Calculations on conduction electrons in Mg₂InVN₄ (No. 31) with HSE06 + spin-orbit coupling yield a Seebeck coefficient S at T = 600 K and doping concentration 1e+18 cm⁻³ of -776 uV/K, a Seebeck coefficient S at T = 600 K and doping concentration 1e+19 cm⁻³ of -577 uV/K, a Seebeck coefficient S at T = 600 K and doping concentration 1e+20 cm⁻³ of -380 uV/K and a Seebeck coefficient S at T = 600 K and doping concentration 1e+21 cm⁻³ of -185 uV/K. Calculations on holes in BaCa₂MgSi₂O₈ (No. 147) with r2SCAN + spin-orbit coupling (remark: The holes are so heavy that they may hop rather than move in bands, which the calculation assumes) yield a Seebeck coefficient S at T = 600 K and doping concentration 1e+18 cm⁻³ of 838 uV/K, a Seebeck coefficient S at T = 600 K and doping concentration 1e+19 cm⁻³ of 640 uV/K, a Seebeck coefficient S at T = 600 K and doping concentration 1e+20 cm⁻³ of 442 uV/K and a Seebeck coefficient S at T = 600 K and doping concentration 1e+21 cm⁻³ of 244 uV/K. With r2SCAN + spin-orbit coupling, we obtain for holes in PbFCl-type BaHCl a Seebeck coefficient S at T = 600 K and doping concentration 1e+18 cm⁻³ of 750 uV/K, a Seebeck coefficient S at T = 600 K and doping concentration 1e+19 cm⁻³ of 552 uV/K, a Seebeck coefficient S at T = 600 K and doping concentration 1e+20 cm⁻³ of 354 uV/K and a Seebeck coefficient S at T = 600 K and doping concentration 1e+21 cm⁻³ of 166 uV/K. With r2SCAN + spin-orbit coupling, we obtain for holes in BaSrNb₄O₁₂ (No. 123) a Seebeck coefficient S at T = 600 K and doping concentration 1e+18 cm⁻³ of 822 uV/K, a Seebeck coefficient S at T = 600 K and doping concentration 1e+19 cm⁻³ of 623 uV/K, a Seebeck coefficient S at T = 600 K and doping concentration 1e+20 cm⁻³ of 425 uV/K and a Seebeck coefficient S at T = 600 K and doping concentration 1e+21 cm⁻³ of 226 uV/K. With HSE06 + spin-orbit coupling, we obtain for conduction electrons in RbY(SeO₃)Cl₂ (No. 2) (remark: The electrons are so heavy that they may hop rather than move in bands, which the calculation assumes) a Seebeck coefficient S at T = 600 K and doping concentration 1e+18 cm⁻³ of -800 uV/K, a Seebeck coefficient S at T = 600 K and doping concentration 1e+19 cm⁻³ of -602 uV/K, a Seebeck coefficient S at T = 600 K and doping concentration 1e+20 cm⁻³ of -403 uV/K and a Seebeck coefficient S at T = 600 K and doping concentration 1e+21 cm⁻³ of -200 uV/K. Calculations on electrons in Ba2Cu2TeSF2 (P4mm) with r2SCAN + spin-orbit coupling yield a Seebeck coefficient S at T = 600 K and doping concentration 1e+18 cm⁻³ of -500 uV/K, a Seebeck coefficient S at T = 600 K and doping concentration 1e+19 cm⁻³ of -304 uV/K, a Seebeck coefficient S at T = 600 K and doping concentration 1e+20 cm⁻³ of -130 uV/K and a Seebeck coefficient S at T = 600 K and doping concentration 1e+21 cm⁻³ of -75 uV/K. Calculations on conduction electrons in Ca₂MgSb₂ (No. 36) with HSE06 + spin-orbit coupling yield a Seebeck coefficient S at T = 600 K and doping concentration 1e+18 cm⁻³ of -472 uV/K, a Seebeck coefficient S at T = 600 K and doping concentration 1e+19 cm⁻³ of -277 uV/K and a Seebeck coefficient S at T = 600 K and doping concentration 1e+20 cm⁻³ of -108 uV/K. Calculations on holes in Sr₃Co(CN)₃ (No. 176) with r2SCAN + spin-orbit coupling (remark: The undoped crystal's own electrons and holes change the coefficient by 10 μV/K or more up to 10¹⁸ per cm³ at 900 K, and the second set's often at heavier doping and lower temperature too. Those values hang on the gap, and on giving electrons and holes the same relaxation time. r2SCAN usually makes a gap too narrow. HSE06 gives these bands a gap of 1.68 eV) yield a Seebeck coefficient S at T = 600 K and doping concentration 1e+18 cm⁻³ of 796 uV/K, a Seebeck coefficient S at T = 600 K and doping concentration 1e+19 cm⁻³ of 597 uV/K, a Seebeck coefficient S at T = 600 K and doping concentration 1e+20 cm⁻³ of 398 uV/K and a Seebeck coefficient S at T = 600 K and doping concentration 1e+21 cm⁻³ of 196 uV/K. Calculations on holes in Bi14O16(SeO4)5 (C2) with hybrid DFT (HSE06) (remark: The holes are so heavy that they may hop rather than move in bands, which the calculation assumes) yield a Seebeck coefficient S at T = 600 K and doping concentration 1e+18 cm⁻³ of 774 uV/K, a Seebeck coefficient S at T = 600 K and doping concentration 1e+19 cm⁻³ of 576 uV/K, a Seebeck coefficient S at T = 600 K and doping concentration 1e+20 cm⁻³ of 377 uV/K and a Seebeck coefficient S at T = 600 K and doping concentration 1e+21 cm⁻³ of 180 uV/K. Calculations on conduction electrons in rutile PtO₂ with HSE06 + spin-orbit coupling yield a Seebeck coefficient S at T = 600 K and doping concentration 1e+18 cm⁻³ of -460 uV/K, a Seebeck coefficient S at T = 600 K and doping concentration 1e+19 cm⁻³ of -268 uV/K, a Seebeck coefficient S at T = 600 K and doping concentration 1e+20 cm⁻³ of -126 uV/K and a Seebeck coefficient S at T = 600 K and doping concentration 1e+21 cm⁻³ of -120 uV/K. Calculations on holes in TeO₂ (No. 43) with HSE06 + spin-orbit coupling yield a Seebeck coefficient S at T = 600 K and doping concentration 1e+18 cm⁻³ of 799 uV/K, a Seebeck coefficient S at T = 600 K and doping concentration 1e+19 cm⁻³ of 600 uV/K, a Seebeck coefficient S at T = 600 K and doping concentration 1e+20 cm⁻³ of 402 uV/K and a Seebeck coefficient S at T = 600 K and doping concentration 1e+21 cm⁻³ of 206 uV/K. With r2SCAN + spin-orbit coupling, we obtain for electrons in Zn3TeS2 (Cc) a Seebeck coefficient S at T = 600 K and doping concentration 1e+18 cm⁻³ of -355 uV/K, a Seebeck coefficient S at T = 600 K and doping concentration 1e+19 cm⁻³ of -172 uV/K and a Seebeck coefficient S at T = 600 K and doping concentration 1e+20 cm⁻³ of -54 uV/K. Calculations on conduction electrons in ferroelectric orthorhombic ZrO₂ with HSE06 + spin-orbit coupling yield a Seebeck coefficient S at T = 600 K and doping concentration 1e+18 cm⁻³ of -816 uV/K, a Seebeck coefficient S at T = 600 K and doping concentration 1e+19 cm⁻³ of -617 uV/K, a Seebeck coefficient S at T = 600 K and doping concentration 1e+20 cm⁻³ of -419 uV/K and a Seebeck coefficient S at T = 600 K and doping concentration 1e+21 cm⁻³ of -224 uV/K. Calculations on holes in SrAg₂GeSe₄ (No. 23) with HSE06 + spin-orbit coupling yield a Seebeck coefficient S at T = 600 K and doping concentration 1e+18 cm⁻³ of 454 uV/K, a Seebeck coefficient S at T = 600 K and doping concentration 1e+19 cm⁻³ of 260 uV/K and a Seebeck coefficient S at T = 600 K and doping concentration 1e+20 cm⁻³ of 99 uV/K. Calculations on conduction electrons in Au₂O₃ (No. 43) with r2SCAN + spin-orbit coupling (remark: The undoped crystal's own electrons and holes change the coefficient by 10 μV/K or more up to 10¹⁸ per cm³ at 900 K, and the second set's often at heavier doping and lower temperature too. Those values hang on the gap, and on giving electrons and holes the same relaxation time. r2SCAN usually makes a gap too narrow. HSE06 gives these bands a gap of 2.47 eV) yield a Seebeck coefficient S at T = 600 K and doping concentration 1e+18 cm⁻³ of -680 uV/K, a Seebeck coefficient S at T = 600 K and doping concentration 1e+19 cm⁻³ of -483 uV/K, a Seebeck coefficient S at T = 600 K and doping concentration 1e+20 cm⁻³ of -290 uV/K and a Seebeck coefficient S at T = 600 K and doping concentration 1e+21 cm⁻³ of -124 uV/K. Calculations on electrons in CaMg(AsO4)F (C2/c) with r2SCAN + spin-orbit coupling yield a Seebeck coefficient S at T = 600 K and doping concentration 1e+18 cm⁻³ of -493 uV/K, a Seebeck coefficient S at T = 600 K and doping concentration 1e+19 cm⁻³ of -298 uV/K and a Seebeck coefficient S at T = 600 K and doping concentration 1e+20 cm⁻³ of -124 uV/K.